First-principles data

* VWIrAu (Pmmm): PET-OMat-S (machine-learned potential) arithmetic mean of the Voigt and Reuss shear moduli 128.7 GPa, Young's modulus E in the Hill approximation 329.3 GPa, Poisson's ratio (Hill) 0.279, longitudinal acoustic velocity (polycrystalline average) 4.949 km s⁻¹, transverse wave speed c$_T$ in a polycrystalline solid 2.739 km s⁻¹, Debye temperature Θ$_D$ from the average sound velocity 367.6 K
* Cr$_2$PtAu$_5$ (I4/mmm): OFR2 ΔE$_f$ 0.00 eV/atom